DFT results

tetragonal BaGe2P2 (P42mc), (100) slab | r2SCAN+rVV10 | E_surf: 0.8 J/m²
YBi17In6O36 (P1), (110) surface | r²SCAN | E_surf: 0.4 J/m²
tetragonal tantalum tungsten boride Ta2WB2 (P4/mbm), (110) slab | r²SCAN | E_surf: 3.8 J/m²
tetragonal molybdenum oxide Mo2O5 (I-4), (130) slab | r2SCAN+U | E_surf: 0.7 J/m²
GaAlAsP (R3m), (01-18) surface | r2SCAN+rVV10 | E_surf: 1.0 J/m²
hexagonal intermetallic BaPd3Ag2 (P6/mmm), (30-31) slab | r²SCAN | E_surf: 1.1 J/m²
monoclinic silver zinc indium selenide AgZnInSe3 (Cm), (010) slab | r2SCAN+rVV10 | E_surf: 0.5 J/m²
cubic perovskite KBiO3, (210) slab | r2SCAN+rVV10 | E_surf: 1.1 J/m²
trigonal RhSi2O(PO4)3 (P321), (01-12) slab | r²SCAN | E_surf: 1.7 J/m²
tetragonal hafnium zinc germanide HfZnGe2 (P4/nmm), (112) slab | r²SCAN | E_surf: 1.1 J/m²
orthorhombic intermetallic Mn3Co (Cmcm), (010) slab | r²SCAN | E_surf: 1.9 J/m²
orthorhombic intermetallic Er2Al (Pnma), (101) slab | r²SCAN | E_surf: 1.2 J/m²
cubic magnesium mercury titanium sulfide Mg3Hg12TiS16 (I-43m), (211) slab | r2SCAN+rVV10 | E_surf: 0.4 J/m²
hexagonal indium vanadium chloride InVCl3 (P63cm), (21-30) slab | r2SCAN+rVV10 | E_surf: 0.2 J/m²
hexagonal intermetallic BaPt (P63/mmc), (11-24) slab | r2SCAN+rVV10 | E_surf: 0.9 J/m²
orthorhombic lithium praseodymium germanide Li4Pr3Ge4 (Immm), (001) slab | r²SCAN | E_surf: 1.1 J/m²
tetragonal praseodymium mercury silicide Pr2HgSi2 (P4/mbm), (221) slab | r²SCAN | E_surf: 1.0 J/m²
NaLi6Au5 (Immm), (100) surface | r²SCAN | E_surf: 0.6 J/m²
hexagonal intermetallic ErMgAu (P-62m), (21-31) slab | r²SCAN | E_surf: 1.2 J/m²
trigonal nickel beryllium silicide Ni15BeSi24 (P3m1), (10-10) slab, nonmagnetic calculation | r²SCAN | E_surf: 1.6 J/m²
rhombohedral scandium nitride Sc8N5 (R-3m), (10-17) slab | r2SCAN+rVV10 | E_surf: 1.8 J/m²
ZnFeCrO4 (Imma), (110) surface | r2SCAN+U | E_surf: 1.5 J/m²
rhombohedral Sr7CaMnTi7O24 (R3m), (10-11) slab | r2SCAN+U+rVV10 | E_surf: 1.4 J/m²
Ca8HfTi7O24 (I4/m), (211) surface | r²SCAN | E_surf: 1.2 J/m²
rhombohedral hafnium nitride Hf4N3 (R-3m), (10-17) slab | r²SCAN | E_surf: 1.8 J/m²
orthorhombic intermetallic SrPd2Al (Pnma), (101) slab | r²SCAN | E_surf: 0.8 J/m²
orthorhombic barium tin oxide Ba4Sn3O10 (Cmce), (111) slab | r²SCAN (remark: perhaps lowered by a distortion) | E_surf: 0.8 J/m²
hexagonal zirconium gallium carbide Zr4GaC3 (P63/mmc), (0001) slab | GGA-PBEsol | E_surf: 2.0 J/m²
orthorhombic sodium lead selenide NaPb2Se3 (Immm), (105) slab | r2SCAN+rVV10 | E_surf: 0.4 J/m²
cubic intermetallic NdMg2Ag (Fm-3m), (331) slab | r²SCAN | E_surf: 0.8 J/m²
tetragonal ZrAsS (P4/nmm), (110) slab | r2SCAN+rVV10 | E_surf: 0.7 J/m²
cadmium telluride CdTe, (100) slab | r²SCAN | E_surf: 0.3 J/m²